Computed values

r²SCAN+rVV10 on rescaled rev-vdW-DF2 geometries predicts that subsurface F interstitial in Si/Ti-terminated C54-TiSi2(131) (axes a < b < c, 1.4 F atoms/nm², most stable site up to 2.15 Å deep) (remark: the same calculation in rev-vdW-DF2 missed its lab check on pure metals; a host atom moved far off its site; metastable, as a structure with a displaced host atom lies lower) has a solution energy E_sol of F relative to HF(g) − ½ H2(g) (E_sol < 0 exothermic) of 0.92 eV and a ΔE relative to on-surface F of 3.06 eV.